DFT results

Cd2Zn2SeTe3 (space group P3m1)
functional: HSE06
calculated band gap: 1.05 eV

CsPdO6Br (space group P312), +2.25% (11-20) biaxial strain, out-of-plane dimension fixed
functional: DD-r2SCANH
calculated band gap: 3.71 eV

MnP-type SnPd
functional: PBEsol+SOC
calculated band gap: 0.00 eV
measured: band gap 0 eV (B31, a metal, no gap)

Na2TiWN4 (space group I-4)
functional: PBEsol0+SOC
calculated band gap: 4.24 eV

C14H12O8S4 (space group P-1)
functional: HSE06+D3(BJ)
calculated band gap: 1.60 eV

HAlSeO5 (space group C2/c)
functional: PBEsol
calculated band gap: 2.82 eV

Y5N3O3 (space group Pmm2)
functional: GW (G0W0@r2SCAN)
calculated band gap: 3.21 eV

Rh3Zn2Sb (space group P-3m1)
functional: HSE06
calculated band gap: 0.00 eV

HfTi2PdNi3As4 (space group Pm)
functional: HSE03
calculated band gap: 0.00 eV

HfGe2Si3N8 (space group Cc)
functional: GW (G0W0@PBEsol)
calculated band gap: 4.51 eV

KNaAl2Ge2 (space group P4mm), at 8 gigapascals
functional: r2SCAN
calculated band gap: 0.00 eV

FeMnNi3 (space group Cmcm)
functional: TM
calculated band gap: 0.00 eV

RhRu7 (space group Fm-3m)
functional: r2SCAN
calculated band gap: 0.00 eV

Hf3GaC (space group Pm-3m)
functional: LDA (VWN)
calculated band gap: 0.00 eV

SO3 (space group Cmcm)
functional: rev-vdW-DF2
calculated band gap: 3.19 eV

Mg2CdZn2Se5 (space group I-4m2), under uniaxial strain of +2.4% in the [100] direction
functional: HSE06
calculated band gap: 2.49 eV